* a-InGaO (In:Ga = 3:1), Ga atom (with a share of the trapped electrons; neighbours O at 1.84, 1.90 and 1.99 Å; nearest metal In at 2.82 Å; 1.6 Å from the defect) at an O vacancy holding one H (charge -1; as H on metal; the missing O was bonded to 4 In; nearest metals Ga at 1.6 Å, In at 2.2 Å, In at 2.3 Å, In at 2.6 Å and In at 3.7 Å): r²SCAN ΔSCF (remark: not checked against measurements; a learned potential made the glass; it may ionize in a larger cell; metals trap two of the electrons, and in HSE06 such forms are almost never as stable as charge +1; without the cell's charged background, about 0.2 eV higher per unit of positive charge) ΔBE(Ga 2p) relative to the Ga mean in the defect-free film -0.51 eV
* Sn-O scission by HCl(aq) in Sn(CH3)(OH)2-OSn(OH)2CH3 (Sn-oxo resist cluster model), 3 further explicit waters, etchant at 1 mol/L, its parts already together, a path on which the metal first binds the new group: r²SCAN-D4/SMD//B3LYP-D4 (remark: this method missed its lab check; the change with temperature is unreliable; the metal has fewer neighbors than in many solids, so may react far more easily than its film; the metal may hold too few waters; ωB97M-V's barriers on metals are below measured ones; forms with a further bridge, which can be much lower, were left out) decadic logarithm of the Eyring–Polanyi rate per bond in s⁻¹ at 80 °C with the pre-formed etchant complex at 1 mol dm⁻³ 8.9
* CO2 on the (111) surface of molybdenum: rev-vdW-DF2 ΔZPE of adsorption -0.01 eV, net QTAIM charge on the adsorbate -1.17 e, work-function difference between the surface with and without the adsorbate, one adsorbate per 1.2 nm² 0.43 eV, harmonic ν_max of the adsorbate 1271 cm-1
* 3C-silicon carbide, v_Si, net spin 0 μB at charge 0 and 1 μB at charge -1, in a metastable form at charge -1: HISS (remark: the spin is unsure; may be a broken-symmetry spin state; such values missed their lab check) reorganisation energy λ for q = 0, starting at the q = -1 equilibrium geometry 0.41 eV, Huang-Rhys parameter for charge state 0, from the relaxed geometry of charge state -1 6.3, ħω_eff, charge state q = 0, along the 0/-1 configuration coordinate 59 meV, reorganisation energy λ for q = -1, starting at the q = 0 equilibrium geometry 0.31 eV, Huang-Rhys parameter for charge state -1, from the relaxed geometry of charge state 0 4.8, ħω_eff, charge state q = -1, along the 0/-1 configuration coordinate 55 meV
* Si–N bond cleavage in the silicon oxynitride cluster model Si(OSiH3)(NH2)2-NHSiH3 by HF in aqueous solution, 3 further explicit waters, etchant at 1 mol/L, associative path: r²SCAN-D4/SMD//B3LYP-D4 (remark: this method missed its lab check) relative Gibbs energy of TS4 (hydrogen transfer, 25 °C, separated reactants taken as zero) -28.7 kJ/mol, ΔG for forming the fourth intermediate, an adduct, from the isolated reactants at 25 °C -28.3 kJ/mol, ΔG(TS5, Si-N breaking) at 25 °C relative to separated reactants -22.2 kJ/mol, ΔGPC relative to isolated reactants (T = 25 °C) -99.4 kJ/mol
* CH3NCH(ads) → CH3N(ads) + CH(ads) on C49-TiSi2(021) (Si termination, a < c < b): rev-vdW-DF2 (remark: this method missed its lab check) activation barrier relative to the adsorbed reactant 0.67 eV
* H-elimination step cyclo[CH2CH2CH2CH2CH2]* → cyclo[CH2CH2CH2CH2CH]* + H* on a CoSi(100) slab with Co/Si termination: RPBE//rev-vdW-DF2 (remark: the reactant is unbound in this method, so this means little) activation barrier relative to the adsorbed reactant 0.85 eV
* gaseous TaO⁻, triplet, anion of: tantalum monoxide: ωB97X-D3(BJ) Hirshfeld partial charge on tantalum -0.48 e, Hirshfeld partial charge on oxygen -0.52 e, Hirshfeld spin on Ta 2.03, Hirshfeld spin on O -0.03
* Re2Al (I4/mmm, tetragonal), O substituting for Al in an off-center position: RPBE + defect scattering theory (remark: not checked against measurements) Tr(Δρ0)/(3c) (c → 0) 25.4 μΩ cm per at.%
* quartz (silicon dioxide) (P3_221, trigonal), H_i–v_Si, charge 0, spin 1/2, about C1 symmetry, nucleus: Si with 4 O at 1.59 to 1.71 Å, 2.46 Å from the atom with the most spin: r²SCAN on HSE06 geometries integrated spin magnetization in the atom's Voronoi volume 0.004 electrons
* the gas-phase reaction Sc(MeCp)3 + H2O → Sc(MeCp)2(OH) + MeCpH: r²SCAN-D4//PBE0-D3(BJ) (remark: not checked against measurements) 298 K reaction enthalpy -47.6 kJ/mol
* Mn on the Sc sublattice at the Σ3 (112)[1-10] symmetric tilt GB of Cu3Au-structured Al3Sc, most stable site, one solute atom per 1.64 nm²: r2SCAN minimum Mn-Al distance from the solute 2.66 Å, μ_Hirshfeld(Mn solute) 3.17 μB, V_Voronoi of the Mn solute 15.3 Å³
* amorphous indium gallium zinc oxide with an atomic ratio of In:Ga:Zn = 1:1:4, O atom (neighbours Ga at 1.85 Å (which has 3 O), Zn at 1.92 Å (4 O), In at 2.14 Å (6 O); 3.21 Å from the defect) at an O vacancy (charge +1; the missing O was bonded to 1 Ga and 2 Zn; nearest metals Zn at 1.8 Å, Ga at 1.9 Å, Zn at 2.3 Å, Zn at 3.5 Å and Zn at 3.6 Å): r2SCAN (remark: a learned potential made the glass; this form is never the stable one in HSE06) s-like net spin within the atom's PAW radius 0.003 electrons, on-site p spin magnetisation within the PAW radius 0.053 electrons
* amorphous indium gallium zinc oxide with an atomic ratio of In:Ga:Zn = 2:1:1, O atom (bonded to 2 In and 1 Zn at 2.00 to 2.12 Å), defect-free, quenched sample 5: r2SCAN (remark: such values missed their lab check; a learned potential made the glass) ¹⁷O QCC (C_Q) 6.08 MHz, ηQ 0.47
* P at an Al site of the [1-10] Σ9 (221) symmetric tilt grain boundary in RuAl with the CsCl structure, one solute atom per 0.80 nm²: r2SCAN (remark: not checked against measurements) impurity segregation energy at the most favourable site with respect to a substitutional lattice site in bulk RuAl (negative = exothermic) -0.63 eV
* ligand-exchange intermediate for HfF4(g) + Al(C2H5)3(g) → Hf(C2H5)F3(g) + Al(C2H5)2F(g), singlet, with both the old and the new bonds: ωB97X-D3(BJ) Al-F internuclear distance for the bond formed in going from reactants to products 1.80 Å, bond order (Mayer) of the Al–F bond formed on going from reactants to products 0.64
* unpassivated clean InP(110) surface, reaction Si (adatom) + In (top layer) → Si (top layer) + In (adatom) (an adatom's exchange into the top layer), 1.47 nm² cell: HSE06-D3(BJ)//r²SCAN+rVV10 (remark: not checked against measurements) activation barrier 0.52 eV, reverse barrier 1.75 eV
* CaHg2 (P6/mmm, hexagonal), r2SCAN structure: PBEsol + Boltzmann transport with a constant mean free path (remark: the same calculation in r2SCAN missed its lab check) ordinary Hall coefficient R0 at 295 K in a weak field parallel to a (negative for electron-like carriers) -0.346 ×10⁻¹⁰ m³/C, low-field ordinary Hall coefficient RH at 295 K for B ∥ c 8.18 ×10⁻¹⁰ m³/C, ordinary Hall coefficient R0 in the weak-field limit at 295 K, averaged over directions (negative for electron-like carriers) 2.50 ×10⁻¹⁰ m³/C
* non-crystalline InGaZnO4 formed by cooling at 270 kelvin per picosecond, H atom (of a hydroxyl; nearest O at 1.017 and 1.56 Å; its O has Ga at 1.89 Å (which has 4 O), Zn at 2.00 Å (4 O), In at 2.48 Å (6 O)) at interstitial H (charge +1; as a hydroxyl; nearest metals Zn at 2.4 Å, In at 2.6 Å, Ga at 2.6 Å, In at 2.8 Å and In at 2.9 Å): r2SCAN (remark: such values missed their lab check, which had only other elements; a learned potential made the glass) nuclear quadrupole coupling constant C_Q of ²H 0.156 MHz, ηQ 0.04
* Si-doped InP (F-43m, 6.25% of P sites substituted, 1.2×10²¹ cm⁻³), periodic array of neutral dopants, at the undoped r2SCAN+rVV10 lattice, no spin-orbit coupling: LAK on r²SCAN geometries (remark: the same calculation in HSE06 missed its lab check) optical band gap widening 0.327 eV
* R-type (parallel) bilayer InSe with the stacking sequence AbbA BccB, at -4% biaxial strain, sites lettered from the bottom, anions in capitals: r²SCAN+rVV10 (remark: not checked against measurements) interlayer separation measured between the facing planes of atoms 3.193 Å, electrostatic potential of the top vacuum region relative to the bottom one -8.5 mV, rigid-layer shear (C) mode frequency 11.4 cm-1, interlayer breathing mode of rigid layers 22.3 cm-1, average electrostatic potential at the top-layer atoms relative to the bottom-layer atoms -8.2 mV, electron transfer from the bottom layer to the top layer 0.34 ×10¹² cm⁻²
* TiNI2* + H* -> TiNI* + HI* on N/Ti-terminated TiN (100): harmonic transition-state theory on rev-vdW-DF2 (remark: this method missed its lab check on barriers; only an estimate, as no saddle converged) log10 of the site-normalized forward rate constant in s⁻¹ at unit coverages, 200 °C -9.9, log10 of the site-normalized forward rate constant in s⁻¹ at unit coverages, 300 °C -5.6, log10 of the site-normalized forward rate constant in s⁻¹ at unit coverages, 400 °C -2.6
* gas-phase reaction Cu(hfac)2 → Cu(CF3C(O)CHCO)(hfac) + CF3, hfac: hexafluoroacetylacetonate: r²SCAN+rVV10//PBE0-D3(BJ) (remark: not checked against measurements) ΔHr(T = 298 K) 311.7 kJ/mol
* N on O's site in amorphous In-Ga-Zn oxide (In:Ga:Zn = 2:1:2), at an O site originally bonded to Zn at 1.97 Å, In at 2.04 Å, In at 2.09 Å: r2SCAN (remark: a learned potential made the glass; not checked against measurements, and a related check on crystals missed; one site in one model; in a larger cell the conduction band may take its electrons) incorporation energy of ½N2 into the O vacancy (initial charge 0, final charge -1, Fermi energy at the CBM, negative if exothermic) 1.18 eV, incorporation energy of ½N2 into the O vacancy (initial charge +2, final charge -1, Fermi energy at the CBM, negative if exothermic) 1.24 eV